Ta3Ti2W3 [Immm], -1.6% uniaxial strain along [001] by DFT (r2SCAN) -> density of states within about 0.2 eV of the Fermi level 1.020 states/eV per atom, energy relative to the unstrained cell 2.709 meV/atom, uniaxial stress, positive in tension -2.974 GPa
TaTi2S2Se4 [Cm], -1.5% biaxial strain in the (001) plane by rVV10 -> density of states within about 0.2 eV of the Fermi level 0.455 states/eV per atom, energy relative to the unstrained cell 4.106 meV/atom, mean in-plane stress, positive in tension -2.114 GPa
Pd5SnTe2 [I4/mmm], +2% biaxial strain in the (001) plane by rev-vdW-DF2 -> density of states within about 0.2 eV of the Fermi level 0.465 states/eV per atom, energy relative to the unstrained cell 5.524 meV/atom, mean in-plane stress, positive in tension 1.889 GPa
TaMoSi3C5 [R3m] by SCAN+rVV10 -> density of states within about 0.2 eV of the Fermi level 0.348 states/eV per atom